First-principles data

## YNi2B2C (I4/mmm), -3% isotropic strain within the (001) plane
LDA results
V/N: 9.9 Å^3/atom